formula	space group	case	method	remark	result	expt.
Au5Zn2Ga2	-	(001) film, about 10 Å thick (on the ordered crystal's own axes), with Ag for the outermost Au	BEEF-vdW	-	WF 4.32 eV	-
NiAgCu2In8	C222	Cd substituting for Cu (next to 8 In and 2 Ni), 1 in 6	r2SCAN+rVV10	-	electronic density of states near the Fermi level (within about 0.4 eV) 0.368 states/eV per atom	-
HfRhPtZn	I-4m2	substitutional gallium impurity at the platinum site (Ga(Pt)), 1-in-8 replacement	r²SCAN	-	electronic density of states near the Fermi level (within about 0.4 eV) 0.349 states/eV per atom	-
Ag2Al2TeSe3	C2	-	HSE	-	computed band-gap energy 2.18 eV	-
W2Rh9Zn	P4/mmm	substitutional indium impurity at the zinc site (In(Zn)), 1-in-4 replacement	GGA-PBEsol	-	electronic density of states near the Fermi level (within about 0.4 eV) 0.744 states/eV per atom	-
Hg3SSe2	Cmc21	(100) surface, 6.4 Å film	HSE	-	E_vac − E_CBM 4.24 eV	-
NiCuAl3	R3m	-	HSE	-	electronic density of states near the Fermi level (within about 0.2 eV) 0.292 states/eV per atom	-
rhombohedral BiAlO3	-	substitutional antimony impurity at the aluminum site (Sb(Al)), 1-in-8 replacement	vdW-DF	-	computed width of the largest electronic gap close to EF 1.515 eV; computed energy gap between occupied and unoccupied states 1.515 eV	-
hexagonal LaH3O3	P63/m	(0001) surface, 3.8 Å film	r2SCAN+D3(BJ)+SOC	-	E_vac − E_VBM 6.20 eV	-
Cs2PdBi2 (010)	Cmcm	15.1 Å thick film	r²SCAN	-	computed band-gap energy 0.74 eV	-
ZnAs2	P21/c	(001) surface, 11.7 Å film	PET-MAD-S 1.6+D3(BJ) (machine-learned potential)	-	E_surf 0.81 J/m^2	-
ZrTiGe2O8	Cmm2	-	r²SCAN	-	computed direct gap Eg,dir 2.274 eV	-
CaMgGe (001)	Pnma	12.4 Å thick film	HSE	-	average nearest-neighbor distance 2.804 Å; slab thickness between the outermost nuclei 11.27 Å; separation of the closest pair of atoms 2.664 Å	-
chalcopyrite zinc germanium diarsenide	-	-	evGW0@r2SCAN	-	computed width of the largest electronic gap close to EF 1.094 eV; computed energy gap between occupied and unoccupied states 1.094 eV	band gap 1.15 eV (chalcopyrite, 300 K)
PtAgCu2	P4/mmm	substitutional lithium impurity at the silver site (Li(Ag)), 1-in-8 replacement	SevenNet-l3i5 (machine-learned potential)	-	ΔE_sub -0.44 eV	-
CaZrFe4Si4	P4/mmm	substitutional zinc impurity at the silicon site (Zn(Si)) (5-fold site), 1-in-16 replacement	GGA-PBEsol	doubtful: the run may have ended in a false, metastable or unconverged electronic or spin state	spin polarization near the Fermi level -31.94 %; total magnetic moment per cell 10.68 μB; maximum site-projected spin moment 1.430 μB	-
HfPtS3Se	-	two-dimensional structure	r²SCAN	doubtful	E_vac − E_CBM 5.28 eV	-
vanadium(III) oxyfluoride (001)	P41212	12.1 Å thick film	HSE	-	E_vac − E_VBM 5.25 eV	-
Ti2PdN	P63/mmc	neutral palladium self-interstitial (Pd(i)), 32 atoms/cell	DFT-LDA	-	electronic density of states near the Fermi level (within about 0.4 eV) 0.746 states/eV per atom	-
Ti4MoBi (110)	C2/m	12.9 Å thick film	r²SCAN	-	computed band-gap energy 0.00 eV	-
Y4GeSnSe2	I-4m2	neutral selenium-on-germanium antisite (Se(Ge)), 32-atom cell, μi = μi(pure element)	GGA-PBEsol	-	E_f -2.15 eV	-
Rh7Al	Fm-3m	substitutional palladium impurity at the rhodium site (Pd(Rh)) (next to 2 Al and 10 Rh), 1-in-28 replacement	r²SCAN	-	electronic density of states near the Fermi level (within about 0.4 eV) 0.941 states/eV per atom	-
Cd3ZnTe4	I-42m	-	GGA-PBEsol	-	bulk modulus K 44 GPa	-
W3ReSSe7	P1	-	SCAN+rVV10	doubtful: the cell's symmetry or starting geometry may have kept it from a lower structure	electronic density of states near the Fermi level (within about 0.4 eV) 0.198 states/eV per atom	-
TaNbC	Pmc21	-	r²SCAN	-	electronic density of states near the Fermi level (within about 0.4 eV) 0.276 states/eV per atom; modulus of rigidity (Hill average) 144.4 GPa; Young's modulus E in the Hill approximation 364.6 GPa; ΔH_mix relative to Nb2C (Pnma) and Ta2C (Pnma) -1.583 meV atom⁻¹; Voigt-Reuss-Hill Poisson ratio ν_VRH 0.263; longitudinal wave speed cL in a polycrystal 6.282 km/s	-
TaNb2W5	I4/mmm	-	r²SCAN	-	cell length a 4.541 Å; length of lattice vector c 12.84 Å	-
FePt5	C2/m	-	EAM (force field)	-	mean atomic volume 14.3 Å^3/atom	-
Ta10Ge5Si	F222	substitutional tungsten impurity at the tantalum site (W(Ta)) (4-fold site), 1-in-20 replacement	GGA-PBEsol	-	electronic density of states near the Fermi level (within about 0.4 eV) 0.419 states/eV per atom	-
MnV2O4	I41/amd	Ti substituting for V, 1 in 8	HSE	not the ground state; doubtful: it includes the strain energy of another functional's geometry	ΔE_sub -1.48 eV	-
IrNi3	P4/mmm	-	r²SCAN	-	cell length a 2.589 Å; length of lattice vector c 6.967 Å	-
Ti3Ga2N	P4132	(001) surface, 6.8 Å film	r²SCAN	-	WF 3.75 eV	-
Ru9Zn7Sb8	Fm-3m	As substituting for Sb (4-fold site), 1 in 8	r²SCAN	-	electronic density of states near the Fermi level (within about 0.4 eV) 0.568 states/eV per atom	-